First-principles data

thermal AB-cycle ALD of CoSi (A = CoCl2, B = SiH2I2) on Co/Si-terminated CoSi(100), doses: 10 Pa for 2 s then 100 Pa for 10 s, with 5 s purges / a mean-field microkinetic model on rev-vdW-DF2 (worse than guessing on published processes) (remark: this model missed its lab check; growth from the precursor alone may be false; some by-products' volatility is assumed; whether it grows is reversed if a metal atom can join or leave the film with one halogen; by-products leave only because the model's crowding weakens their binding; self-limited growth, off the film's composition; growth may be false, as a reactant would probably just condense) / net growth per cycle of cobalt at a deposition temperature of 200 °C: 9.3 atoms/nm² / net growth per cycle of silicon at a deposition temperature of 200 °C: 19 atoms/nm²
CaIn [I4/mmm], r2SCAN structure / r2SCAN+SOC + Boltzmann transport with a constant mean free path (remark: not checked against measurements) / [ρ(B) − ρ(0)]/ρ(0) (orbital, B ⊥ J, mean of three axes, Bλ = 100 T nm): 1.4 % / [ρ(B) − ρ(0)]/ρ(0) (orbital, B ⊥ J, mean of three axes, Bλ = 1000 T nm): 34 % / longitudinal orbital magnetoresistance Δρ/ρ at Bℓ = 100 T nm, averaged over three axes: 0.54 % / longitudinal orbital magnetoresistance Δρ/ρ at Bℓ = 1000 T nm, averaged over three axes: 10 %
Si(111), with one H on each top Si atom, etch step (*Si)2SiF2 + H2O(g) → (*Si)SiF2(OH) + *SiH (H2O breaking the Si-Si back bond; once the site has reacted with 1 HF), 1.15 nm² cell / ωB97M-V//r2SCAN+rVV10 (remark: not checked against measurements) / reactant adsorption energy before reaction (negative means binding): -0.22 eV / ΔE from the separated reactants to the product: -0.87 eV
surface-bound SiH3SiH on (210)-oriented HfSi (silicon termination, axial lengths b < c < a) / r2SCAN+rVV10//rev-vdW-DF2 (remark: the same calculation in rev-vdW-DF2 missed its lab check; an adsorbate has partly split) / formation energy relative to SiH4(g) and H2(g): -1.33 eV
amorphous In-Ga-Zn oxide (In:Ga:Zn = 2:2:1), O atom (bonded to 1 In and 2 Ga at 1.83 to 2.19 Å), defect-free, quenched sample 6 / LAK on r2SCAN geometries (remark: such values missed their lab check; a learned potential made the glass; the sign means little, as η is near 1) / oxygen-17 quadrupolar coupling C_Q: 2.36 MHz
sinoite (Si2N2O), H at an interstitial site paired with P replacing Si, charge -1, spin 1/2, about C1 symmetry, nucleus: O with 1 P at 1.63 Å and 1 Si at 1.64 Å, 1.63 Å from the atom with the most spin / r2SCAN on HSE06 geometries (remark: this charge is never the stable one; in a test radical the isotropic part was over 25% off the all-electron value) / ¹⁷O Fermi contact term: -13.7 MHz / electron–nuclear dipolar coupling constant T for ¹⁷O (A∥ = A_iso + 2T): -9.21 MHz
amorphous In-Zn oxide (In:Zn = 1:3), Zn atom (bonded to 4 O; 3.35 Å from the defect) (the lower in coupling of 2 such) at an O vacancy holding one H (charge +1; as H on metal; the missing O was bonded to 4 Zn; nearest metals Zn at 1.7 Å, Zn at 2.0 Å, Zn at 2.4 Å, Zn at 2.6 Å and Zn at 3.4 Å) / LAK on r2SCAN geometries (remark: such values missed their lab check; a learned potential made the glass; includes a lasting rearrangement of the glass) / zinc-67 quadrupolar coupling C_Q: 12.3 MHz
amorphous indium gallium zinc oxide with an atomic ratio of In:Ga:Zn = 1:1:2, O atom (neighbours Zn at 1.88 Å (which has 3 O), Zn at 1.90 Å (4 O), In at 2.07 Å (5 O); H at 2.27 Å; 2.27 Å from the defect) at an O vacancy holding two H (charge +1; as two H on metals; the missing O was bonded to 1 In and 3 Zn; nearest metals Zn at 1.8 Å, Zn at 2.1 Å, In at 2.1 Å, Zn at 2.6 Å and Zn at 3.5 Å) / LAK on r2SCAN geometries (remark: a learned potential made the glass; this form is never the stable one in HSE06) / oxygen-17 isotropic hyperfine coupling (HFC): -20.2 MHz / smallest-magnitude ¹⁷O A-tensor principal component: -3.5 MHz / intermediate-magnitude principal value of the ¹⁷O hyperfine tensor: -3.8 MHz / ¹⁷O hyperfine coupling Azz (largest-magnitude principal value): -53.3 MHz
antiferrodistortive SrTiO3, Ti monovacancy, charge -3, spin 1/2, about C1 symmetry, nucleus: O with 1 Ti at 1.94 Å and 4 Sr at 2.44 to 3.05 Å, with the most spin / r2SCAN on HSE06 geometries (remark: this charge is never the stable one; some of the distortion may be the host's own; in a test radical the isotropic part was over 25% off the all-electron value) / ¹⁷O Fermi contact term: -73.1 MHz / electron–nuclear dipolar coupling constant T for ¹⁷O (A∥ = A_iso + 2T): -101 MHz
low-density amorphous InGaZnO4 (4.75 g/cm³), O atom (bonded to 2 Ga and 1 Zn at 1.86 to 2.03 Å), pristine, quenched model 3 / r2SCAN with semicore states (remark: such values missed their lab check; a learned potential made the glass) / oxygen-17 quadrupolar coupling C_Q: 5.74 MHz
the reaction CCHCHCHC* → CCHCHCC* + H* on Al/Ni-terminated NiAl(110) precovered with 8.5 O per nm², 0.94 nm² cell / r2SCAN+rVV10//rev-vdW-DF2 (remark: not checked against measurements; the layer rearranges into a higher form than its reference, and a lower one may exist) / surface reaction energy ΔE, each adsorbate in its own cell: 1.20 eV
N vacancy in the near-interface region of Si3N4 on polar-face GaN, a-Si3N4/GaN(000-1) N-face, interface 2, 4.0 Å into the a-Si3N4, site bonded to 3 Si / HISS (remark: one site in one model; the defect moves or rebonds away from this site; the same calculation in HSE06 missed its lab check) / effective correlation energy U (negative for negative-U behavior), charge state 0: -1.13 eV
ClF3 adsorbed on the fluorinated α-Al2O3(0001) surface with a bridging F density of 15.3 nm⁻², non-dissociative adsorption, θ = 0.73 nm⁻² / r2SCAN+rVV10 / Q_Bader(adsorbate), net: 0.00 e / vacuum level shift upon adsorption: -0.01 eV
cuprite Cu2O, Na diffusing interstitially, path: the lowest for long-range travel, charge +1 / DFT-HSE06 (remark: not checked against measurements) / Em: 0.16 eV / ΔVm (> 0 if the migration barrier rises under compression): 1.5 Å³ / strain derivative of the migration barrier for biaxial strain in the (001) plane (tensile positive), minimum over orientations: -18 meV/% / maximum ∂Em/∂ε_biax over orientations, (001) plane, tensile strain positive: 27 meV/% / (∂Em/∂ε)_min over orientations, uniaxial stress along [110], tension positive: -24 meV/% / (∂Em/∂ε)_max over orientations, uniaxial stress along [110], tension positive: 15 meV/%
gas-phase reaction GeCp2 + H2O → GeCp(OH) + CpH / transition-state theory on ωB97M(2)//PBE0-D3(BJ) (remark: not checked against measurements; the barrier from the reactants' complex may be much higher) / decadic logarithm of the rate per molecule (s⁻¹) at T = 200 °C with 100 Pa of the co-reactant: -4.7 / decadic logarithm of the rate per molecule (s⁻¹) at T = 300 °C with 100 Pa of the co-reactant: -3.5 / decadic logarithm of the rate per molecule (s⁻¹) at T = 400 °C with 100 Pa of the co-reactant: -2.7
gaseous Mo(CO)4(PH3)⁻, doublet, anion of: tetracarbonyl(phosphine)molybdenum / ωB97X-D3(BJ) / energy of zero-point vibrations: 1.632 eV
InP, N replacing P, charge 0, atom: P with 4 In at 2.55 to 2.59 Å, 4.1 Å from the defect / r2SCAN ΔSCF (remark: such values missed their lab check, which had only other elements; one k-point can split like atoms by about 0.3 eV) / P 2p binding energy shift with respect to the pristine bulk: -0.01 eV / initial-state P 2p binding-energy shift with respect to the pristine crystal: 0.00 eV / final-state contribution to the P 2p core-level shift relative to the perfect crystal: -0.01 eV
an isolated pair of neutral As and Y atoms, lowest electronic state found, relative to the separate atoms / scalar-relativistic PBE0 (remark: not checked against measurements) / interaction energy ΔE_int at 1.3 Å: 46.28 eV / interaction energy ΔE_int at 1.4 Å: 30.65 eV / interaction energy ΔE_int at 1.5 Å: 19.93 eV / interaction energy ΔE_int at 1.6 Å: 12.43 eV / interaction energy ΔE_int at 1.8 Å: 3.785 eV / interaction energy ΔE_int at 2 Å: -0.525 eV
LiRuGa2 [Fm-3m] / DFT-HSE06 (remark: not checked against measurements) / ballistic conductance per unit area across the (001) plane: 0.865 ×10¹⁵ S/m² / ballistic conductance per unit area across the (110) plane: 0.858 ×10¹⁵ S/m² / ballistic conductance per unit area across the (111) plane: 0.851 ×10¹⁵ S/m² / ⟨G/A⟩ in the ballistic limit, averaged over all plane normals: 0.860 ×10¹⁵ S/m²
reorganized amorphous Si3N4 network with fluorine and NH present, one impact of a neutral 25 eV Ar atom, incident along the normal, aimed at a point 0.1 Å from the highest Si atom, on a line that passes 0.69 Å from F 0.6 Å above the top and 0.10 Å from Si 0.8 Å below the top, slab at 0 K / r2SCAN molecular dynamics (remark: one trajectory, not a mean; a learned potential made the glass) / final Ek(remaining atoms) at t = 308 fs: 6.27 eV / potential-energy increase ΔEp in the final frame, at 308 fs: 9.60 eV / time-integrated power lost through damping to the surrounding solid at the end of the 308 fs trajectory: 6.63 eV
low-cristobalite SiO2(101) carrying 4.9 single silanol (≡Si–OH) sites per nm², etch step (*O)3Ge(OH) + HF(g) → (*O)3GeF + H2O(g) (HF replacing OH; Ge in place of the reacting Si atom), 1.63 nm² supercell / r2SCAN+rVV10 / interatomic distance between the newly bonded Ge and F atoms in the product: 1.71 Å
polar orthorhombic HfO2 [Pca2_1, No. 29], Ta at an interstitial site, most stable configuration on the diffusion path / DFT-PBEsol (remark: depends on the cell's size; a rival form or path lies close; the supercell may bias an open shell's anisotropy; not checked against measurements) / lowest principal value of the elastic dipole tensor for q = +2, EF = E_VBM (positive = expansive): 18.3 eV / middle eigenvalue of the elastic dipole tensor, charge state +2, EF at the valence band maximum (positive for lattice expansion): 25.3 eV / largest principal value of the elastic dipole tensor in charge state +2 with the Fermi level at the VBM (positive for lattice expansion): 28.8 eV
CHOH adsorbed on Si-terminated ZrSi2(021) (axes c < a < b) / rev-vdW-DF2 / adsorbate net charge from Bader charge analysis: -0.99 e / work function change upon adsorption at one adsorbate per 0.92 nm²: -0.21 eV / highest harmonic wavenumber of the adsorbate: 3290 cm⁻¹
pristine Mo(110), C atom (bonded to O, and to 3 Mo of the surface) of intact adsorbed CO, surface concentration Γ = 0.89 nm⁻² / r2SCAN ΔSCF on r2SCAN+rVV10 geometries (remark: not checked against measurements) / ΔEB(C 1s) relative to O-bonded C in CO gas with the surface's pre-adsorption work function added: -7.14 eV / ΔBE_initial(C 1s) vs. C bonded to O in CO(g), with Φ of the adsorbate-free surface added: -0.27 eV / final-state relaxation contribution to the C 1s chemical shift from carbon bonded to oxygen in the free CO molecule, vacuum-referenced by adding the adsorbate-free surface's work function: -6.87 eV
polar orthorhombic (Pca21) Hf0.5Zr0.5O2 with Ca on 3.12% of the cation sites and compensating vacancies on 1.56% of the O sites, (111) film at -1% biaxial strain, one quasi-random Zr16Hf15CaO63 cell / r2SCAN+rVV10 / mean BEC of Ca: 2.55 e / mean BEC of Hf: 5.22 e / mean BEC of Zr: 5.30 e / mean BEC of O: -2.63 e
gaseous RuO2F2, name: difluorodioxoruthenium / CCSD(T)//ωB97X-D3(BJ) (remark: not checked against measurements; a large triples correction) / VDE of the anion: 3.35 eV
SiH3(NiPr2) on the bare MgO(100) surface, non-dissociative adsorption, θ = 0.71 nm⁻² / r2SCAN+rVV10 / E_def,surf: 0.46 eV / E_def(adsorbate): 2.21 eV / interaction energy of the strained adsorbate and surface in the distortion/interaction analysis: -3.75 eV / non-local dispersion part of the adsorption energy: -0.51 eV
gaseous Ir(OAc)2, name: bis(acetato)iridium / ωB97M-V without VV10//ωB97X-D3(BJ) (remark: not checked against measurements) / static isotropic electronic polarizability α_iso: 14.6 Å³
an O vacancy near the interface of amorphous Al2O3 on amorphous InGaZnO4, 0.7 Å into the amorphous InGaZnO4 from interface 2, at a site bonded to 1 Al + 1 Ga + 1 In / HISS (remark: one site in one model; a metastable level in HSE06; the same calculation in HSE06 missed its lab check) / thermodynamic charge-state transition energy (+1/0) measured from the valence band top of amorphous InGaZnO4: 2.38 eV
bare TiN(100), bis(ethylcyclopentadienyl)ruthenium adsorbed on a full inhibitor layer of chlorotrimethylsilane (bound by SiMe3Cl → SiC3H9* + Cl*; 2.2 per nm²), less one molecule per cell,, 1.78 nm² cell / transition-state theory on r2SCAN+rVV10 (remark: not checked against measurements; with estimated vibrations) / Arrhenius E_des for intact molecular desorption at 250 °C: 1.48 eV / base-10 logarithm of the Arrhenius A factor for non-dissociative desorption in s⁻¹ at 250 °C: 18.2 / log10 of the molecular desorption rate constant in s⁻¹ at 150 °C: 0.6 / log10 of the molecular desorption rate constant in s⁻¹ at 250 °C: 4.0 / log10 of the molecular desorption rate constant in s⁻¹ at 350 °C: 6.2
Ga2O3 in the amorphous state, O atom (bonded to 3 Ga at 1.90 to 1.95 Å), pristine, quenched model 3 / r2SCAN with semicore states (remark: such values missed their lab check; a learned potential made the glass) / oxygen-17 quadrupolar coupling C_Q: 5.71 MHz
dissociative attachment process e + SiH2Cl → H + SiHCl⁻ in the gas phase / B2GP-PLYP-D3(BJ)//ωB97X-D3(BJ) (remark: not checked against measurements) / thermochemical onset at 0 K: 1.39 eV